Simulation summary

α-alumina, (v_Al + Si_Al) complex, charge -1, spin 1/2, about C1 symmetry, nucleus: Al with 6 O at 1.83 to 1.97 Å, 1.87 Å from the atom with the most spin / HSE06 (remark: the isotropic part lacks core polarization) / principal ²⁷Al hyperfine value (smallest in size) -21.6 MHz / principal ²⁷Al hyperfine value (middle in size) -25.0 MHz / principal ²⁷Al hyperfine value (largest in size) -25.8 MHz
w-aluminum nitride, (v_N + C_N) complex, charge +1, spin 1/2, about Cs symmetry, nucleus: Al with 3 N at 1.84 to 1.90 Å, 3.42 Å from the atom with the most spin / HSE06 (remark: the isotropic part lacks core polarization) / principal ²⁷Al hyperfine value (smallest in size) 35.8 MHz / principal ²⁷Al hyperfine value (middle in size) 36.7 MHz / principal ²⁷Al hyperfine value (largest in size) 60.1 MHz